gaseous RhCl4⁻, triplet, anion of: rhodium tetrachloride
functional: r2SCAN-D4//ωB97X-D3(BJ)
relative electronic energy of the singlet (triplet = 0): 0.43 eV

Si0.5Ge0.5(100)-(2×1), with one H on each dimer atom, C atom (in CH3; bonded to 3 H, and to Si of the surface) of reacted AlMe3 (split into C2H6Al (on Ge) and CH3 (on Si)), coverage 0.82 per nm²
functional: r2SCAN on r2SCAN+rVV10 geometries
remark: one random arrangement of the alloy; other products may be lower
ground-state QTAIM charge of C: -0.73 e
Bader charge on core-ionised C, counting the hole's positive charge: -1.43 e
ΔN_Bader of the adsorbate (core-hole state minus ground state, overestimates charge transfer): 0.28

amorphous InGaZnO₄ (a-InGaZnO₄), O atom (bonded to 1 In, 1 Ga and 2 Zn; 3.89 Å from the defect) at interstitial H (charge -1; as H on metal; nearest metals Ga at 1.6 Å, Zn at 1.8 Å, Zn at 2.9 Å, Zn at 3.2 Å and Zn at 3.3 Å)
functional: HSE06 on r2SCAN geometries
remark: such values missed their lab check; a learned potential made the glass; the structure isn't a minimum in HSE06; usually not the lowest form at this charge
¹⁷O quadrupolar coupling constant C_Q: -1.73 MHz

Cl-exchanged α-cristobalite SiO₂(101) (initially 4.9 single silanols per nm², 1.2 OH per nm² replaced by Cl), 1.63 nm² slab cell
functional: RPBE//r2SCAN+rVV10
vacuum level shift relative to the unmodified surface, referenced to the electrostatic potential deep in the slab: 0.14 eV

bare Mo(110) surface, MoCl5 adsorbed on a full inhibitor layer of pinacolborane (bound by HBpin → BC6H12O2* + ½ H2; 2.6 per nm²), less one molecule per cell,, in-plane cell area 1.54 nm²
functional: optB88-vdW//r2SCAN+rVV10
remark: not checked against measurements
molecular adsorption energy, E(surface + molecule) − E(surface) − E(molecule): -6.27 eV

gas-phase dissociative ionization e⁻ + SnCl3(NEtMe) → SnCl3⁺ + NEtMe + 2 e⁻
functional: r2SCAN-D4//ωB97X-D3(BJ)
remark: not checked against measurements
0 K thermochemical threshold energy: 10.96 eV

gas-phase reaction WOBr4 → WBr4 + O
functional: ωB97M-V//PBE0-D3(BJ)
remark: not checked against measurements; unsure, as CCSD(T) disagrees
bond dissociation energy at 298 K (as an enthalpy): 539.0 kJ/mol
reaction free energy at 298 K and 1 bar: 495 kJ/mol
reaction free energy at 500 K and 1 bar: 467 kJ/mol
reaction free energy at 700 K and 1 bar: 440 kJ/mol

BH₂OC(CH₃)(CHC(CH₃)(O))(ads) → BHOC(CH₃)(CHC(CH₃)(O))(ads) + H(ads) on Ru(0001)
functional: RPBE//rev-vdW-DF2
remark: the top lies below the separated reactants or products
E_TS − E_IS, with the adsorbed reactant as initial state: -0.01 eV
transition-state energy referenced to the vapour-phase reactant: -0.56 eV